DFT results

1. cubic Rh (Fm-3m), brittle cleavage along a (111) sheet of Be solutes occupying Rh lattice sites, 4.0 Be per nm² or 1 per 4 primitive cells of the plane, neutral cell, cut between atomic planes 2.19 Å apart: r2SCAN (remark: not checked against measurements) change in the rigid work of separation per Be atom (from the pure crystal's) 0.05 eV, peak traction (in rigid separation) 34.3 GPa, relative change in the peak traction (from the pure crystal's) -0.7 %
2. hexagonal Co (P63/mmc), brittle cleavage along a (0001) sheet of Be solutes occupying Co lattice sites, 4.78 Be per nm² or 1 per 4 primitive cells of the plane, neutral cell, cut between atomic planes 1.98 Å apart: RPBE on rescaled PBEsol geometries (remark: not checked against measurements) change in the rigid work of separation per Be atom (from the pure crystal's) -0.10 eV, peak traction (in rigid separation, estimated at PBEsol's peak opening) 28.5 GPa, relative change in the peak traction (from the pure crystal's, estimated at PBEsol's peak opening) -1.4 %